Calculated properties

When Y3TiGa12 (P4/mmm) is calculated with r²SCAN, the Y 4d PDOS per atom integrated over occupied states is 2.5, the occupied Y 4d band center relative to the Fermi level is -2.74 eV, the Ti 3d PDOS per atom integrated over occupied states is 3.0, the occupied Ti 3d band center relative to the Fermi level is -1.91 eV, the Ga 4s PDOS per atom integrated over occupied states is 1.1 and the occupied Ga 4s band center relative to the Fermi level is -6.22 eV.
We ran r²SCAN on GeNb2Rh2Sn (Pm) and found that its Sn 5p PDOS per atom integrated over occupied states is 2.9, its VBM-referenced center of mass of the occupied Sn 5p partial DOS is -2.61 eV, its Ge 4s PDOS per atom integrated over occupied states is 1.4, its VBM-referenced center of mass of the occupied Ge 4s partial DOS is -8.66 eV, its Ge 4p PDOS per atom integrated over occupied states is 3.0 and its VBM-referenced center of mass of the occupied Ge 4p partial DOS is -2.69 eV.
When MoPtTiV (F-43m) is calculated with r²SCAN, the Pt 5d PDOS per atom integrated over occupied states is 8.8 and the occupied Pt 5d band center relative to the Fermi level is -4.72 eV.
We ran r²SCAN on olivine-type GeNaO4Sm and found that its Sm 5d PDOS per atom integrated over occupied states is 1.2, its VBM-referenced center of mass of the occupied Sm 5d partial DOS is -2.19 eV, its Ge 4s PDOS per atom integrated over occupied states is 0.6, its VBM-referenced center of mass of the occupied Ge 4s partial DOS is -6.02 eV, its Ge 4p PDOS per atom integrated over occupied states is 1.0 and its VBM-referenced center of mass of the occupied Ge 4p partial DOS is -3.24 eV.